Simulation summary

NiW4 in Fmmm, no. 69; WC; N(E) within ~0.4 eV of EF: 0.574 states/eV per atom